First-principles data

compound  symmetry  theory  result
RbAlIn2I6  R3  HISS  V/N 45 Å^3/atom
Cs2Rb2HFBr2  P2/m  DFT (r2SCAN)  average electron effective mass 1.05 m0